compound, system, functional, remark, result
near-interface N vacancy complexed with 2 F atoms for Si3N4 on the polar faces of GaN, "a-Si3N4/GaN(000-1) N-face, interface 2, 1.4 Å into the a-Si3N4", r2SCAN meta-GGA, one site in one model; shallow levels aren't counted, "q(EF = E_VBM), GaN 2 e; stable charge q at the GaN conduction-band edge Fermi level position -1 e"
a parallel bilayer of GaS in AbbA AbbA stacking, "at +2% biaxial strain, sites lettered from the bottom, anions in capitals", DFT-LDA, not checked against measurements, relative energy with respect to AbbA BccB stacking 58.52 meV per unit cell; distance from the top atomic plane of the lower layer to the bottom atomic plane of the upper layer 3.727 angstrom
reaction Cu(hfac)(cod)* → Cu(hfac)* + cod* on Al-terminated θ-CuAl2(001) precovered with 21.9 Cu per nm², "1.83 nm² cell, cod: 1,5-cyclooctadiene, hfac: hexafluoroacetylacetonate", optB88-vdW//rev-vdW-DF2, "the same calculation in rev-vdW-DF2 missed its lab check on clean surfaces' barriers; the barrier may be far too high, as the path may not begin at the reactant's lowest pose; counts from the reactant's rearranged layer; the top may be too high, as its layer is in a higher form than the reactant's; the layer is metastable; only an estimate, as no saddle converged", "apparent activation barrier, referenced to the gas-phase reactant -1.88 eV"
CN⁻ binding to [In(H2O)6]³⁺ in water (giving [In(CN)(H2O)5]²⁺ + H2O), "ligand, in any protonation state: cyanide", DLPNO-CCSD(T)/CBS//B3LYP-D4 plus ωB97M-V/SMD solvation with no outer waters, the same calculation in ωB97M-V/SMD missed its lab check; the method's mean absolute error on like measurements is 9.5 log units, log stability constant (log₁₀ K) at 25 °C 17.1